Relaxed structures from a DFT study of Sn on Si's site at the Si core of the Frank partial of vacancy type in SiC (P63mc)

They can include metastable forms and reference structures, such as a clean host or a free molecule. Learned potentials proposed many of the starting structures, and made any amorphous part.

The defect in the dipole's cell (C360Si359Sn, charge +2), relaxed in r2SCAN:
720
Lattice="15.9459 -19.0004 0.0069 16.0182 19.0004 0.1043 0 0 12.3107" pbc="T T T"
C 15.935 -9.073 0.031
Si 19.472 -8.44 0.047
C 14.196 -6.487 0.048
C 21.252 -8.998 0.05
C 19.48 -6.551 0.067
Si 15.981 -5.931 0.065
Si 21.233 -5.879 0.072
C 16.032 -4.06 0.098
C 21.249 -4.01 0.09
C 10.711 -3.705 0.065
Si 17.792 -3.443 0.102
Si 22.986 -3.353 0.076
Si 12.55 -3.335 0.099
C 17.875 -1.566 0.137
Si 21.358 -0.951 0.134
Si 16.131 -0.939 0.15
C 28.142 -0.371 0.137
C 8.991 2.863 0.118
C 19.501 3.425 0.14
Si 16.031 4.058 0.144
C 10.689 5.601 0.113
Si 7.118 5.743 0.066
C 16.012 5.929 0.117
C 21.279 5.856 0.099
Si 12.456 6.371 0.115
Si 17.767 6.576 0.11
C 7.126 7.651 0.064
C 12.468 8.249 0.095
C 17.769 8.464 0.088
Si 10.659 8.674 0.086
Si 15.991 9.077 0.089
C 10.663 10.558 0.066
C 12.695 -1.51 0.179
Si 10.982 -0.87 0.23
C 16.134 0.928 0.18
C 21.373 0.907 0.228
Si 14.392 1.55 0.199
Si 19.541 1.565 0.186
C 14.298 3.408 0.156
Si 10.735 3.743 0.15
Si 21.245 4.01 0.151
C 11.048 0.918 0.289
Si 9.226 1.023 0.396
Si 6.359 0.233 1.224
C 4.495 -0.356 1.349
C 8 -3.313 1.406
C 2.631 -2.901 1.449
Si 4.461 -2.303 1.421
Si 0.808 0.322 1.439
C 16.783 -16.754 1.476
C 18.617 -14.201 1.522
C 13.23 -14.035 1.507
Si 15.035 -13.484 1.518
Si 20.408 -13.52 1.548
C 15.039 -11.569 1.544
C 9.727 -11.082 1.526
Si 13.286 -10.817 1.54
C 7.944 -8.378 1.503
Si 11.514 -8.141 1.54
C 6.166 -5.669 1.478
Si 7.971 -5.217 1.463
C 25.354 0.406 1.455
C 6.35 2.285 1.48
Si 2.669 2.879 1.473
C 20.401 -11.59 1.574
Si 18.608 -10.998 1.562
C 18.598 -9.098 1.58
C 13.265 -8.928 1.555
C 23.925 -8.751 1.601
Si 16.83 -8.458 1.576
Si 22.118 -8.314 1.595
C 16.845 -6.568 1.601
C 22.119 -6.443 1.608
C 11.52 -6.261 1.556
Si 18.609 -5.942 1.61
Si 13.34 -5.83 1.589
Si 23.869 -5.73 1.606
C 18.648 -4.064 1.635
C 13.399 -3.982 1.633
C 23.851 -3.907 1.607
Si 15.182 -3.419 1.642
Si 20.395 -3.412 1.636
Si 9.819 -3.008 1.607
Si 25.509 -3.004 1.6
C 29.129 -2.965 1.593
Si 24.236 -1.145 1.564
C 30.917 -0.313 1.566
Si 27.273 0.498 1.582
C 27.373 2.517 1.583
Si 29.2 3.032 1.592
Si 8.04 3.305 1.631
Si 23.866 3.84 1.63
C 8.029 5.216 1.617
C 23.929 5.668 1.608
C 18.643 5.933 1.649
Si 25.749 6.034 1.624
Si 9.777 6.092 1.644
Si 20.411 6.519 1.642
C 9.797 7.977 1.627
Si 7.982 8.368 1.605
C 15.124 8.42 1.631
C 20.419 8.395 1.62
Si 23.992 8.74 1.614
Si 13.329 8.935 1.63
Si 18.654 9.082 1.623
C 13.321 10.836 1.609
C 18.643 10.978 1.607
Si 11.512 11.288 1.603
Si 22.202 11.425 1.603
Si 16.859 11.631 1.605
C 11.499 13.208 1.592
C 16.844 13.553 1.587
Si 13.229 14.065 1.594
Si 18.642 14.174 1.579
Si 14.988 16.741 1.57
C 15.28 -1.555 1.686
C 20.493 -1.541 1.669
Si 13.551 -0.916 1.715
Si 18.732 -0.946 1.678
C 13.574 0.925 1.746
C 18.732 0.925 1.718
Si 16.97 1.564 1.71
C 11.682 3.319 1.701
C 16.902 3.438 1.683
C 22.093 3.369 1.683
Si 13.41 3.988 1.69
Si 18.639 4.062 1.682
C 13.373 5.838 1.658
Si 15.123 6.535 1.652
C 9.952 -1.178 1.798
Si 11.831 1.505 1.802
Si 22.207 1.531 1.842
C 8.768 -0.068 2.043
C 7.285 -0.557 2.611
Si 7.184 -2.506 2.901
Si 3.575 0.306 2.923
Si 24.52 1.268 2.906
C 14.046 -16.692 3.019
Si 15.882 -16.095 3.023
Si 8.848 -7.839 3.042
C 8.834 -5.943 3.019
Si 5.315 -4.942 3.009
C 5.348 -3 2.97
C 1.727 -0.326 2.965
C 3.588 2.237 3.003
Si 5.407 2.908 3.028
C 15.913 -14.172 3.052
Si 17.715 -13.555 3.065
Si 12.384 -13.291 3.053
C 17.716 -11.638 3.094
C 12.38 -11.381 3.074
Si 15.943 -10.968 3.089
Si 21.264 -10.889 3.121
Si 10.638 -10.555 3.067
C 15.935 -9.074 3.108
C 21.252 -9 3.129
C 10.601 -8.67 3.074
Si 14.179 -8.364 3.101
Si 19.473 -8.439 3.125
Si 24.8 -8.052 3.143
C 14.196 -6.487 3.126
C 19.482 -6.548 3.145
C 24.804 -6.179 3.143
Si 15.982 -5.931 3.142
Si 21.236 -5.873 3.149
Si 10.662 -5.566 3.095
Si 26.527 -5.285 3.14
C 10.711 -3.704 3.142
Si 22.994 -3.331 3.141
C 26.501 -3.345 3.137
Si 28.177 -2.359 3.122
C 23.167 -1.419 3.122
C 28.098 -0.277 3.106
Si 29.99 0.354 3.104
C 24.697 3.092 3.119
Si 26.554 3.333 3.137
C 5.383 4.87 3.08
C 26.598 5.251 3.146
Si 7.118 5.743 3.143
C 7.126 7.651 3.142
C 10.665 10.556 3.144
C 21.304 10.854 3.144
C 15.977 10.977 3.148
Si 14.178 11.541 3.146
Si 19.539 11.591 3.142
C 14.155 13.48 3.132
C 19.531 13.509 3.122
Si 15.935 14.18 3.125
C 15.912 16.111 3.109
Si 17.737 16.749 3.092
C 16.032 -4.059 3.175
C 21.255 -4 3.166
Si 17.793 -3.441 3.179
Si 12.55 -3.335 3.176
C 17.876 -1.565 3.211
Si 16.133 -0.938 3.224
Si 21.366 -0.919 3.213
C 16.14 0.929 3.248
C 8.991 2.863 3.195
C 14.298 3.408 3.231
C 19.494 3.424 3.22
Si 10.735 3.743 3.228
Si 21.241 4.004 3.22
Si 16.03 4.057 3.22
C 10.689 5.601 3.191
C 16.012 5.928 3.193
C 21.274 5.859 3.181
Si 12.457 6.37 3.192
Si 23.068 6.351 3.153
Si 17.767 6.575 3.186
C 12.469 8.248 3.172
C 23.074 8.217 3.152
C 17.77 8.464 3.165
Si 10.66 8.673 3.164
Si 21.319 8.969 3.156
Si 15.991 9.076 3.166
C 12.694 -1.51 3.255
Si 10.982 -0.87 3.307
C 21.303 0.918 3.333
Si 14.395 1.55 3.271
Si 19.555 1.557 3.275
C 11.047 0.918 3.365
Si 9.226 1.023 3.473
Si 6.36 0.233 4.302
C 4.497 -0.356 4.427
Si 7.972 -5.217 4.541
C 8.001 -3.313 4.484
C 2.633 -2.902 4.528
Si 4.463 -2.303 4.499
Si 0.802 0.323 4.514
C 25.273 0.452 4.476
C 16.784 -16.754 4.555
C 18.617 -14.201 4.6
C 13.231 -14.036 4.585
Si 15.033 -13.486 4.595
Si 20.407 -13.52 4.626
C 15.04 -11.569 4.622
C 9.728 -11.091 4.6
Si 18.608 -10.998 4.64
Si 13.286 -10.818 4.617
C 13.265 -8.928 4.633
C 7.946 -8.377 4.581
Si 11.515 -8.139 4.618
C 11.521 -6.26 4.634
C 6.166 -5.668 4.555
Si 24.235 -1.118 4.639
C 30.906 -0.311 4.636
Si 27.208 0.529 4.593
C 6.351 2.285 4.558
Si 2.669 2.878 4.551
Si 14.984 16.746 4.644
C 20.4 -11.59 4.652
C 18.598 -9.098 4.657
C 23.925 -8.753 4.679
Si 16.83 -8.458 4.654
Si 22.118 -8.313 4.672
C 16.844 -6.568 4.678
C 22.119 -6.441 4.684
Si 18.609 -5.941 4.687
Si 13.34 -5.829 4.667
Si 23.867 -5.723 4.679
C 18.647 -4.065 4.711
C 13.399 -3.981 4.71
C 23.847 -3.896 4.678
Si 15.181 -3.419 4.719
Si 20.395 -3.41 4.71
Si 9.819 -3.008 4.685
Si 25.503 -2.99 4.676
C 29.12 -2.947 4.659
C 20.494 -1.543 4.741
C 27.367 2.522 4.66
Si 29.194 3.031 4.667
Si 8.04 3.305 4.709
Si 23.872 3.812 4.675
C 8.029 5.215 4.695
C 23.93 5.654 4.675
C 13.373 5.838 4.735
C 18.639 5.935 4.727
Si 25.752 6.015 4.689
Si 9.777 6.092 4.722
Si 15.123 6.535 4.729
Si 20.407 6.523 4.714
C 9.797 7.976 4.705
Si 7.982 8.367 4.683
C 15.125 8.419 4.709
C 20.416 8.399 4.697
Si 23.994 8.74 4.69
Si 13.329 8.933 4.707
Si 18.653 9.083 4.7
C 13.321 10.832 4.687
C 18.643 10.978 4.684
Si 11.513 11.286 4.682
Si 22.202 11.425 4.681
Si 16.86 11.631 4.683
C 11.501 13.205 4.672
C 16.846 13.552 4.665
Si 13.226 14.07 4.666
Si 18.643 14.174 4.657
C 15.279 -1.554 4.761
Si 13.551 -0.916 4.791
Si 18.73 -0.941 4.752
C 13.575 0.926 4.82
C 18.703 0.927 4.795
Si 16.959 1.563 4.788
C 11.682 3.319 4.778
C 16.895 3.438 4.76
C 22.088 3.365 4.757
Si 13.41 3.988 4.766
Si 18.632 4.062 4.753
C 9.953 -1.178 4.876
Si 11.832 1.505 4.878
Si 22.168 1.522 4.928
C 8.769 -0.068 5.121
C 7.286 -0.557 5.689
Si 24.472 1.276 5.945
C 5.349 -3 6.048
Si 7.184 -2.506 5.979
C 1.725 -0.326 6.04
Si 3.574 0.306 6
C 14.039 -16.693 6.096
Si 15.877 -16.097 6.099
C 15.911 -14.173 6.13
Si 17.714 -13.556 6.142
Si 12.381 -13.291 6.128
Si 10.638 -10.556 6.139
C 10.601 -8.67 6.149
Si 8.848 -7.839 6.12
C 8.834 -5.943 6.098
Si 5.315 -4.942 6.087
C 28.057 -0.274 6.127
C 3.587 2.237 6.081
Si 5.407 2.908 6.106
C 17.715 -11.638 6.171
C 12.38 -11.381 6.151
Si 15.942 -10.969 6.166
Si 21.264 -10.89 6.199
C 15.935 -9.074 6.186
C 21.252 -9 6.206
Si 14.179 -8.364 6.178
Si 19.473 -8.439 6.202
Si 24.8 -8.052 6.218
C 14.196 -6.487 6.203
C 19.48 -6.549 6.223
C 24.802 -6.178 6.216
Si 15.981 -5.931 6.219
Si 21.234 -5.875 6.225
Si 10.662 -5.566 6.172
Si 26.524 -5.283 6.216
C 21.252 -4.004 6.241
C 10.712 -3.704 6.22
Si 22.989 -3.329 6.214
C 26.495 -3.346 6.212
Si 28.165 -2.354 6.186
C 23.152 -1.423 6.195
Si 29.969 0.355 6.164
C 24.692 3.095 6.189
Si 26.542 3.331 6.203
C 5.383 4.87 6.158
C 26.596 5.252 6.222
Si 7.118 5.743 6.221
Si 23.066 6.35 6.218
C 7.126 7.651 6.22
C 23.074 8.217 6.225
C 17.769 8.465 6.243
Si 10.66 8.673 6.241
Si 21.319 8.969 6.232
Si 15.991 9.076 6.244
C 10.664 10.556 6.222
C 21.304 10.854 6.222
C 15.977 10.977 6.225
Si 14.178 11.54 6.221
Si 19.539 11.591 6.22
C 14.155 13.479 6.203
C 19.531 13.509 6.2
Si 15.935 14.18 6.2
C 15.911 16.111 6.182
Si 17.736 16.748 6.168
C 16.03 -4.06 6.252
Si 17.79 -3.442 6.254
Si 12.55 -3.335 6.254
C 17.87 -1.567 6.284
C 12.696 -1.51 6.333
Si 16.129 -0.937 6.3
Si 21.353 -0.922 6.286
C 16.127 0.929 6.326
Si 14.388 1.55 6.35
Si 19.524 1.557 6.341
C 8.991 2.863 6.273
C 14.294 3.408 6.31
C 19.485 3.426 6.294
Si 10.735 3.742 6.306
Si 21.231 4.012 6.278
Si 16.027 4.058 6.296
C 10.69 5.601 6.269
C 16.01 5.929 6.272
C 21.27 5.865 6.252
Si 12.457 6.37 6.27
Si 17.765 6.577 6.262
C 12.469 8.248 6.25
Si 10.983 -0.87 6.385
C 11.049 0.918 6.443
C 21.259 0.914 6.411
Si 9.227 1.024 6.551
Si 6.36 0.233 7.379
C 4.496 -0.356 7.505
C 16.779 -16.755 7.633
C 6.166 -5.669 7.633
Si 7.972 -5.217 7.618
C 8.001 -3.313 7.562
C 2.631 -2.902 7.605
Si 4.462 -2.304 7.577
Si 0.8 0.322 7.587
C 25.241 0.453 7.565
Si 27.181 0.516 7.624
C 6.351 2.285 7.635
Si 2.667 2.878 7.629
C 18.616 -14.202 7.677
C 13.227 -14.037 7.664
Si 15.031 -13.487 7.672
Si 20.407 -13.52 7.704
C 15.039 -11.57 7.7
C 20.4 -11.59 7.729
C 9.727 -11.082 7.673
Si 18.607 -10.999 7.717
Si 13.286 -10.816 7.693
C 18.597 -9.099 7.735
C 13.265 -8.927 7.71
Si 16.829 -8.458 7.731
C 7.944 -8.378 7.659
Si 22.118 -8.314 7.749
Si 11.514 -8.14 7.695
C 11.52 -6.261 7.712
Si 13.34 -5.83 7.744
C 23.845 -3.904 7.75
Si 25.496 -2.991 7.75
C 29.123 -2.964 7.719
Si 24.215 -1.126 7.712
C 30.899 -0.315 7.7
C 27.357 2.517 7.737
Si 29.184 3.028 7.74
Si 23.863 3.835 7.725
C 23.925 5.669 7.745
C 11.498 13.207 7.749
C 16.844 13.553 7.742
Si 13.227 14.065 7.736
Si 18.642 14.174 7.735
Si 14.981 16.74 7.716
C 23.925 -8.751 7.757
C 16.843 -6.569 7.755
C 22.117 -6.443 7.762
Si 18.607 -5.944 7.764
Si 23.866 -5.727 7.753
C 18.642 -4.068 7.788
C 13.4 -3.981 7.788
Si 15.182 -3.419 7.797
Si 20.388 -3.418 7.784
Si 9.819 -3.008 7.762
C 15.281 -1.554 7.841
C 20.474 -1.553 7.81
Si 18.716 -0.946 7.825
Si 8.04 3.305 7.787
C 16.892 3.439 7.839
C 22.076 3.385 7.816
Si 13.41 3.988 7.845
Si 18.628 4.066 7.824
C 8.029 5.215 7.773
C 13.373 5.838 7.814
C 18.639 5.936 7.805
Si 25.748 6.031 7.755
Si 9.777 6.092 7.8
Si 15.123 6.535 7.808
Si 20.407 6.524 7.788
C 9.797 7.976 7.783
Si 7.982 8.368 7.761
C 15.124 8.42 7.787
C 20.417 8.399 7.776
Si 23.992 8.739 7.765
Si 13.329 8.935 7.785
Si 18.653 9.083 7.778
C 13.321 10.835 7.764
C 18.643 10.978 7.762
Si 11.512 11.288 7.759
Si 22.202 11.425 7.758
Si 16.859 11.631 7.76
Si 13.551 -0.916 7.87
C 13.574 0.926 7.902
C 18.68 0.924 7.867
Si 16.942 1.564 7.864
C 11.682 3.319 7.857
C 9.954 -1.178 7.953
Si 11.831 1.505 7.957
Si 22.127 1.544 7.951
C 8.769 -0.068 8.199
C 7.286 -0.557 8.766
Si 24.344 1.336 8.939
C 5.348 -3 9.126
Si 7.184 -2.506 9.056
C 28.087 -0.374 9.083
C 1.72 -0.326 9.117
Si 3.572 0.306 9.076
C 14.023 -16.698 9.175
Si 15.875 -16.098 9.177
C 15.908 -14.174 9.207
Si 17.713 -13.557 9.22
Si 12.38 -13.282 9.202
C 17.715 -11.639 9.249
C 12.381 -11.375 9.229
Si 15.943 -10.967 9.243
Si 10.635 -10.557 9.217
C 10.599 -8.671 9.228
Si 8.847 -7.839 9.197
C 8.834 -5.944 9.175
Si 5.315 -4.942 9.165
Si 28.173 -2.386 9.241
Si 29.986 0.346 9.232
C 3.586 2.237 9.158
Si 5.407 2.908 9.183
C 24.681 3.119 9.242
Si 26.523 3.383 9.25
C 5.382 4.87 9.235
Si 17.733 16.748 9.246
Si 21.264 -10.889 9.277
C 15.935 -9.073 9.263
C 21.252 -8.998 9.284
Si 14.178 -8.364 9.256
Si 19.472 -8.441 9.28
Si 24.798 -8.05 9.297
C 19.478 -6.552 9.3
C 14.196 -6.487 9.281
C 24.8 -6.174 9.295
Si 15.981 -5.932 9.297
Si 21.231 -5.88 9.302
Si 10.662 -5.567 9.25
Si 26.521 -5.283 9.294
C 16.031 -4.06 9.331
C 21.244 -4.011 9.319
C 10.712 -3.705 9.298
Si 17.791 -3.443 9.334
Si 12.55 -3.335 9.332
Si 22.978 -3.347 9.28
C 26.491 -3.343 9.287
C 23.109 -1.461 9.252
Si 21.328 -0.951 9.348
Si 21.228 4.022 9.334
C 26.589 5.28 9.288
C 10.69 5.601 9.347
Si 7.118 5.743 9.299
C 21.272 5.865 9.334
Si 23.071 6.344 9.298
Si 12.457 6.371 9.348
Si 17.766 6.577 9.341
C 7.126 7.651 9.297
C 12.468 8.249 9.328
C 23.076 8.212 9.306
C 17.769 8.465 9.322
Si 10.659 8.674 9.319
Si 21.32 8.967 9.311
Si 15.99 9.077 9.322
C 10.663 10.558 9.299
C 21.305 10.853 9.3
C 15.976 10.978 9.303
Si 14.177 11.543 9.3
Si 19.539 11.591 9.297
C 14.151 13.484 9.282
C 19.531 13.509 9.278
Si 15.933 14.181 9.278
C 15.906 16.112 9.259
C 17.873 -1.566 9.368
C 12.696 -1.51 9.412
Si 16.129 -0.937 9.382
C 16.13 0.929 9.412
C 21.233 0.899 9.44
Si 14.389 1.55 9.432
Si 19.483 1.562 9.403
C 8.991 2.863 9.351
C 14.296 3.408 9.389
C 19.486 3.427 9.37
Si 10.735 3.743 9.384
Si 16.028 4.059 9.376
C 16.011 5.929 9.351
Si 10.983 -0.87 9.463
C 11.049 0.918 9.522
Si 9.227 1.023 9.629
Si 6.36 0.233 10.456
C 8.001 -3.314 10.64
C 4.495 -0.356 10.581
C 16.78 -16.755 10.708
C 13.234 -14.019 10.741
C 7.945 -8.378 10.736
C 6.166 -5.669 10.711
Si 7.971 -5.217 10.696
C 2.63 -2.902 10.682
Si 4.461 -2.304 10.654
Si 0.799 0.323 10.665
C 24.611 0.608 10.69
C 6.35 2.285 10.713
Si 2.668 2.878 10.705
C 18.616 -14.202 10.755
Si 15.038 -13.478 10.751
Si 20.407 -13.52 10.781
C 15.041 -11.565 10.778
C 20.4 -11.59 10.807
C 9.724 -11.09 10.755
Si 18.607 -10.999 10.795
Si 13.287 -10.815 10.771
C 18.597 -9.099 10.813
C 13.265 -8.927 10.789
C 23.925 -8.751 10.834
Si 16.829 -8.458 10.809
Si 22.12 -8.31 10.827
Si 11.514 -8.14 10.773
C 16.843 -6.569 10.833
C 22.121 -6.436 10.84
C 11.52 -6.261 10.789
Si 18.608 -5.944 10.842
Si 13.34 -5.83 10.822
Si 23.871 -5.713 10.833
C 23.851 -3.876 10.832
Si 9.819 -3.008 10.84
Si 25.511 -2.954 10.827
C 29.112 -2.945 10.808
Si 24.082 -1.149 10.803
C 30.892 -0.314 10.784
Sn 27.128 0.53 10.766
C 27.33 2.702 10.818
Si 29.199 3.059 10.821
Si 23.876 3.798 10.806
C 23.923 5.638 10.835
Si 25.744 6.022 10.838
Si 7.981 8.368 10.838
Si 23.992 8.739 10.845
C 13.32 10.835 10.842
C 18.643 10.978 10.84
Si 11.512 11.288 10.836
Si 22.202 11.425 10.836
Si 16.859 11.631 10.838
C 11.498 13.207 10.825
C 16.844 13.553 10.82
Si 13.223 14.071 10.819
Si 18.642 14.174 10.812
Si 14.979 16.742 10.796
C 18.645 -4.067 10.868
C 13.4 -3.982 10.866
Si 15.182 -3.419 10.875
Si 20.392 -3.42 10.867
C 15.28 -1.554 10.92
C 20.487 -1.549 10.9
Si 13.551 -0.916 10.949
Si 18.723 -0.947 10.911
Si 8.04 3.305 10.864
C 11.682 3.319 10.935
C 16.899 3.438 10.918
C 22.083 3.359 10.891
Si 13.41 3.988 10.924
Si 18.634 4.067 10.909
C 8.029 5.216 10.85
C 13.373 5.839 10.892
C 18.642 5.935 10.884
Si 9.777 6.092 10.877
Si 15.123 6.536 10.886
Si 20.409 6.522 10.872
C 9.797 7.977 10.86
C 15.124 8.42 10.865
C 20.418 8.397 10.854
Si 13.328 8.935 10.863
Si 18.653 9.083 10.857
C 9.953 -1.178 11.031
C 13.574 0.925 10.982
C 18.705 0.927 10.958
Si 11.831 1.505 11.036
Si 16.953 1.564 10.951
Si 21.91 1.579 10.956
C 8.768 -0.068 11.276
C 7.285 -0.557 11.844
Si 7.183 -2.506 12.134
C 14.032 -16.697 12.248
Si 5.315 -4.942 12.242
C 5.348 -3 12.203
C 1.721 -0.326 12.194
Si 3.572 0.306 12.154
C 3.587 2.237 12.235
Si 15.879 -16.097 12.253
C 15.911 -14.173 12.284
Si 17.715 -13.556 12.298
Si 12.384 -13.283 12.288
C 17.715 -11.638 12.327
C 12.378 -11.378 12.306
Si 15.944 -10.966 12.322
Si 10.634 -10.557 12.298
C 10.599 -8.671 12.305
Si 14.179 -8.363 12.334
Si 8.847 -7.839 12.275
C 8.834 -5.944 12.253
Si 10.662 -5.567 12.328
Si 30.006 0.343 12.343
Si 24.653 1.327 12.346
Si 5.407 2.908 12.26
C 5.383 4.87 12.313
C 15.907 16.112 12.337
Si 17.734 16.748 12.323
Si 21.264 -10.889 12.354
Si 24.799 -8.049 12.373
C 24.801 -6.173 12.372
Si 26.524 -5.282 12.369
C 26.498 -3.339 12.365
Si 28.188 -2.384 12.373
C 23.13 -1.466 12.386
C 24.662 3.113 12.381
Si 26.558 3.389 12.394
C 26.583 5.278 12.393
Si 23.073 6.345 12.382
C 23.077 8.212 12.383
Si 21.32 8.967 12.389
C 21.305 10.853 12.377
C 15.976 10.978 12.381
Si 14.177 11.543 12.377
Si 19.539 11.591 12.375
C 14.151 13.485 12.361
C 19.53 13.509 12.355
Si 15.933 14.181 12.356
